Computed values

Q: What does r2SCAN meta-GGA give for an O atom (bonded to 4 Zn; 3.99 Å from the defect) at interstitial H (charge -1; as a hydroxyl; nearest metals Zn at 2.4 Å, Zn at 2.6 Å, Zn at 2.7 Å, Zn at 2.9 Å and Zn at 3.0 Å) in a-In-Zn-O (cation ratio In:Zn = 1:5) (remark: not checked against measurements; a learned potential made the glass; it may ionize in a larger cell; metals trap two of the electrons, and in HSE06 such forms are almost never as stable as charge +1; without the cell's charged background, about 0.2 eV higher per unit of positive charge; with the core hole its sign may differ)?
A: The initial-state contribution to the O 1s binding energy shift from the average over O atoms in the defect-free film is -0.42 eV and the initial-state O 1s core-level binding energy shift relative to the same atom in the defect-free structure is 0.14 eV.

Task: estimate the r2SCAN meta-GGA result for an O atom (bonded to 2 In and 2 Zn at 1.97 to 2.19 Å) in amorphous indium gallium zinc oxide with an atomic ratio of In:Ga:Zn = 2:1:3 (defect-free, quenched sample 6) (remark: such values missed their lab check; a learned potential made the glass).
Answer: ¹⁷O C_Q 3.73 MHz and electric field gradient asymmetry parameter 0.53

Q: What does r2SCAN meta-GGA give for an O atom (neighbours Zn at 2.00 Å (which has 4 O), In at 2.14 Å (5 O), In at 2.19 Å (5 O), In at 2.23 Å (7 O)) in amorphous In-Zn oxide (In:Zn = 5:1) (defect-free, quenched sample 3) (remark: not checked against measurements; a learned potential made the glass)?
A: The initial-state contribution to the O 1s binding energy shift from the average over O atoms in the defect-free film is -0.12 eV.

Task: estimate the HSE06 hybrid DFT result for Li on Al's site next to S on N's site in wurtzite AlN (P63mc) (charge 0, spin 1/2, about Cs symmetry, nucleus: S with 1 Li at 2.17 Å and 3 Al at 2.19 to 2.26 Å, part of the defect, 3.12 Å from the atom with the most spin) (remark: the isotropic part lacks core polarization).
Answer: ³³S Fermi contact hyperfine coupling 11.9 MHz and anisotropic ³³S hyperfine parameter b (A∥ = a + 2b) 4.64 MHz